According to r²SCAN, a Ga atom (neighbours O at 1.84, 1.85 and 1.93 Å; H at 1.57 Å; nearest metal In at 2.98 Å; 1.57 Å from the defect) at an O vacancy holding one H (charge +1; as H on metal; the missing O was bonded to 1 In and 2 Ga; nearest metals Ga at 1.7 Å, Ga at 2.1 Å, In at 2.5 Å, Ga at 3.0 Å and Zn at 3.6 Å) in amorphous InGaZnO_x (In/Ga/Zn molar ratio 3/2/1) (remark: not checked against measurements; a learned potential made the glass; without the cell's charged background, about 0.2 eV higher per unit of positive charge; with the core hole its sign may differ) has an initial-state contribution to the Ga 1s binding energy shift from the average over Ga atoms in the defect-free film of -0.10 eV and a change in the atom's initial-state Ga 1s binding energy on introducing the defect of -0.15 eV. At the r²SCAN level, a Ga atom (bonded to 4 O; to 5 O without the defect; 2.58 Å from the defect) at an O vacancy (charge 0; the missing O was bonded to 1 In and 2 Ga; nearest metals Ga at 1.2 Å, In at 2.2 Å, Ga at 2.6 Å, Ga at 2.8 Å and Ga at 3.5 Å) in non-crystalline In-Ga oxide of metal composition In:Ga = 1:2 (remark: not checked against measurements; a learned potential made the glass; with the core hole its sign may differ) shows an initial-state contribution to the Ga 1s binding energy shift from the average over Ga atoms in the defect-free film of 0.25 eV and a change in the atom's initial-state Ga 1s binding energy on introducing the defect of 0.39 eV. According to r²SCAN, a Ga atom (bonded to 4 O; 3.26 Å from the defect) at an O vacancy (charge +2; the missing O was bonded to 1 In and 2 Ga; nearest metals In at 1.9 Å, Ga at 2.5 Å, Ga at 2.6 Å, Ga at 3.0 Å and Ga at 3.3 Å) in amorphous In-Ga-Zn oxide (In:Ga:Zn = 2:3:1) (remark: not checked against measurements; a learned potential made the glass; without the cell's charged background, about 0.2 eV higher per unit of positive charge; with the core hole its sign may differ) has an initial-state contribution to the Ga 1s binding energy shift from the average over Ga atoms in the defect-free film of -0.07 eV and a change in the atom's initial-state Ga 1s binding energy on introducing the defect of 0.12 eV. According to r²SCAN, a Ga atom (bonded to 5 O; to 6 O without the defect; 3.38 Å from the defect) at an O vacancy holding one H (charge +1; as H on metal; the missing O was bonded to 3 Ga; nearest metals Ga at 1.7 Å, Ga at 1.8 Å, Ga at 2.6 Å, Ga at 3.3 Å and Ga at 3.4 Å) in non-crystalline Ga-Zn oxide of metal composition Ga:Zn = 5:1 (remark: not checked against measurements; a learned potential made the glass; includes a lasting rearrangement of the glass; without the cell's charged background, about 0.2 eV higher per unit of positive charge; with the core hole its sign may differ) has an initial-state contribution to the Ga 1s binding energy shift from the average over Ga atoms in the defect-free film of 0.11 eV and a change in the atom's initial-state Ga 1s binding energy on introducing the defect of 0.34 eV. According to r²SCAN, a Ga atom (bonded to 4 O; 2.90 Å from the defect) at interstitial H (charge +1; as a hydroxyl; nearest metals Zn at 2.3 Å, Ga at 2.4 Å, Ga at 2.9 Å, Zn at 3.0 Å and Ga at 3.1 Å) in amorphous Ga-Zn oxide (Ga:Zn = 2:1) (remark: not checked against measurements; a learned potential made the glass; includes a lasting rearrangement of the glass; without the cell's charged background, about 0.2 eV higher per unit of positive charge; with the core hole its sign may differ) has an initial-state contribution to the Ga 1s binding energy shift from the average over Ga atoms in the defect-free film of 0.22 eV and a change in the atom's initial-state Ga 1s binding energy on introducing the defect of 0.03 eV. At the r²SCAN level, a Ga atom (bonded to 4 O; 3.57 Å from the defect) at interstitial H (charge -1; as H on metal; nearest metals Ga at 1.5 Å, Zn at 2.8 Å, Zn at 2.9 Å, Ga at 3.1 Å and Ga at 3.2 Å) in non-crystalline Ga-Zn oxide of metal composition Ga:Zn = 1:1 (remark: not checked against measurements; a learned potential made the glass; usually not the lowest form at this charge; without the cell's charged background, about 0.2 eV higher per unit of positive charge; with the core hole its sign may differ) shows an initial-state contribution to the Ga 1s binding energy shift from the average over Ga atoms in the defect-free film of -0.22 eV and a change in the atom's initial-state Ga 1s binding energy on introducing the defect of -0.04 eV. At the r²SCAN level, a Ga atom (with a share of the trapped electrons; neighbours O at 1.86, 1.87 and 1.89 Å; nearest metal Ga at 2.62 Å; 1.69 Å from the defect) at an O vacancy (charge 0; the missing O was bonded to 3 Ga and 1 Zn; nearest metals Ga at 1.6 Å, Ga at 1.7 Å, Ga at 2.1 Å, Zn at 2.4 Å and Ga at 3.1 Å) in amorphous Ga-Zn oxide (Ga:Zn = 1:2) (remark: not checked against measurements; a learned potential made the glass; with the core hole its sign may differ) shows an initial-state contribution to the Ga 1s binding energy shift from the average over Ga atoms in the defect-free film of 0.27 eV and a change in the atom's initial-state Ga 1s binding energy on introducing the defect of 0.11 eV. At the r²SCAN level, a Ga atom (bonded to 4 O; 3.66 Å from the defect) at interstitial H (charge +1; as a hydroxyl; nearest metals Ga at 2.3 Å, In at 2.4 Å, Ga at 2.5 Å, In at 2.7 Å and Ga at 2.8 Å) in non-crystalline In-Ga oxide of metal composition In:Ga = 1:5 (remark: not checked against measurements; a learned potential made the glass; without the cell's charged background, about 0.2 eV higher per unit of positive charge; with the core hole its sign may differ) shows an initial-state contribution to the Ga 1s binding energy shift from the average over Ga atoms in the defect-free film of 0.18 eV and a change in the atom's initial-state Ga 1s binding energy on introducing the defect of 0.13 eV. According to r²SCAN, a Ga atom (bonded to 4 O; 3.87 Å from the defect) at an O vacancy (charge 0; the missing O was bonded to 3 In; nearest metals In at 1.6 Å, In at 1.8 Å, In at 2.3 Å, Ga at 3.6 Å and In at 3.8 Å) in non-crystalline In-Ga oxide of metal composition In:Ga = 3:1 (remark: not checked against measurements; a learned potential made the glass; with the core hole its sign may differ) has an initial-state contribution to the Ga 1s binding energy shift from the average over Ga atoms in the defect-free film of 0.03 eV and a change in the atom's initial-state Ga 1s binding energy on introducing the defect of -0.01 eV. At the r²SCAN level, a Ga atom (bonded to 4 O; 3.77 Å from the defect) at an O vacancy (charge 0; the missing O was bonded to 2 Ga and 1 Zn; nearest metals Ga at 1.7 Å, Ga at 1.7 Å, Zn at 2.8 Å, Ga at 3.2 Å and Ga at 3.3 Å) in amorphous InGaZnO_x (In/Ga/Zn molar ratio 1/3/2) (remark: not checked against measurements; a learned potential made the glass; with the core hole its sign may differ) shows an initial-state contribution to the Ga 1s binding energy shift from the average over Ga atoms in the defect-free film of 0.17 eV and a change in the atom's initial-state Ga 1s binding energy on introducing the defect of 0.01 eV. At the r²SCAN level, a Ga atom (bonded to 5 O; 2.58 Å from the defect) at an O vacancy holding two H (charge +2; as one H on metal and a hydroxyl; the missing O was bonded to 1 In, 1 Ga and 1 Zn; nearest metals Ga at 2.1 Å, Zn at 2.2 Å, In at 2.7 Å, Ga at 2.8 Å and Zn at 3.1 Å) in amorphous In-Ga-Zn oxide (In:Ga:Zn = 1:4:1) (remark: not checked against measurements; a learned potential made the glass; without the cell's charged background, about 0.2 eV higher per unit of positive charge; with the core hole its sign may differ) shows an initial-state contribution to the Ga 1s binding energy shift from the average over Ga atoms in the defect-free film of 0.52 eV and a change in the atom's initial-state Ga 1s binding energy on introducing the defect of 0.51 eV. At the r²SCAN level, a Ga atom (bonded to 4 O; 3.96 Å from the defect) at interstitial H (charge -1; as a hydroxyl; nearest metals Zn at 2.3 Å, Zn at 2.4 Å, Zn at 2.6 Å, Ga at 2.8 Å and Ga at 3.5 Å) in amorphous In-Ga-Zn oxide (In:Ga:Zn = 1:2:1) (remark: not checked against measurements; a learned potential made the glass; metals trap two of the electrons, and in HSE06 such forms are almost never as stable as charge +1; includes a lasting rearrangement of the glass; without the cell's charged background, about 0.2 eV higher per unit of positive charge; with the core hole its sign may differ) shows an initial-state contribution to the Ga 1s binding energy shift from the average over Ga atoms in the defect-free film of 0.19 eV and a change in the atom's initial-state Ga 1s binding energy on introducing the defect of 0.04 eV. According to r²SCAN, a Ga atom (bonded to 4 O; 3.60 Å from the defect) at an O vacancy (charge +2; the missing O was bonded to 3 Ga; nearest metals Ga at 1.9 Å, Ga at 2.2 Å, Ga at 2.9 Å, Ga at 3.0 Å and Ga at 3.2 Å) in Ga<sub>2</sub>O<sub>3</sub> with an amorphous structure (remark: not checked against measurements; a learned potential made the glass; includes a lasting rearrangement of the glass; without the cell's charged background, about 0.2 eV higher per unit of positive charge; with the core hole its sign may differ) has an initial-state contribution to the Ga 1s binding energy shift from the average over Ga atoms in the defect-free film of 0.20 eV and a change in the atom's initial-state Ga 1s binding energy on introducing the defect of 0.07 eV. At the r²SCAN level, a Ga atom (bonded to 5 O; 3.90 Å from the defect) at an O vacancy holding two H (charge +2; as one H on metal and a hydroxyl; the missing O was bonded to 2 In and 1 Zn; nearest metals In at 1.8 Å, Zn at 2.5 Å, Zn at 2.7 Å, In at 2.8 Å and Zn at 3.2 Å) in amorphous InGaZnO_x (In/Ga/Zn molar ratio 2/1/2) (remark: not checked against measurements; a learned potential made the glass; the structure isn't a minimum in HSE06; includes a lasting rearrangement of the glass; without the cell's charged background, about 0.2 eV higher per unit of positive charge; with the core hole its sign may differ) shows an initial-state contribution to the Ga 1s binding energy shift from the average over Ga atoms in the defect-free film of -0.37 eV and a change in the atom's initial-state Ga 1s binding energy on introducing the defect of -0.22 eV. According to r²SCAN, a Ga atom (bonded to 4 O; 3.88 Å from the defect) at an O vacancy holding one H (charge -1; as H on metal; the missing O was bonded to 4 Zn; nearest metals Zn at 1.6 Å, Zn at 1.7 Å, Zn at 1.7 Å, Zn at 2.2 Å and Zn at 3.5 Å) in non-crystalline Ga-Zn oxide of metal composition Ga:Zn = 1:5 (remark: not checked against measurements; a learned potential made the glass; metals trap two of the electrons, and in HSE06 such forms are almost never as stable as charge +1; without the cell's charged background, about 0.2 eV higher per unit of positive charge; with the core hole its sign may differ) has an initial-state contribution to the Ga 1s binding energy shift from the average over Ga atoms in the defect-free film of 0.11 eV and a change in the atom's initial-state Ga 1s binding energy on introducing the defect of -0.02 eV. At the r²SCAN level, a Ga atom (bonded to 4 O; 3.17 Å from the defect) at interstitial H (charge -1; as H on metal; nearest metals In at 2.0 Å, In at 2.0 Å, Zn at 2.6 Å, Zn at 3.0 Å and Ga at 3.2 Å) in amorphous InGaZnO_x (In/Ga/Zn molar ratio 5/1/3) (remark: not checked against measurements; a learned potential made the glass; usually not the lowest form at this charge; without the cell's charged background, about 0.2 eV higher per unit of positive charge; with the core hole its sign may differ) shows an initial-state contribution to the Ga 1s binding energy shift from the average over Ga atoms in the defect-free film of 0.33 eV and a change in the atom's initial-state Ga 1s binding energy on introducing the defect of 0.12 eV.